Computed values

Within binary-encounter-Bethe (BEB) theory on G0W0 levels//ωB97X-D3(BJ), gaseous GaClBr2 (name: dibromochlorogallium) (remark: not checked against measurements) is found to have an electron energy at the ionization cross section maximum of 66 eV.

Within binary-encounter-Bethe (BEB) theory on G0W0 levels//ωB97X-D3(BJ), gaseous SiMe (name: methylsilicon) (remark: not checked against measurements) is found to have an electron energy at the ionization cross section maximum of 56 eV.

gaseous nBuSH (name: 1-butanethiol) was studied in binary-encounter-Bethe (BEB) theory on G0W0 levels//ωB97X-D3(BJ) (remark: not checked against measurements), where its electron energy at the ionization cross section maximum equals 69 eV.

gaseous SiCl(OMe)2 (name: chlorodimethoxosilicon) was studied in binary-encounter-Bethe (BEB) theory on G0W0 levels//ωB97X-D3(BJ) (remark: not checked against measurements), where its electron energy at the ionization cross section maximum equals 77 eV.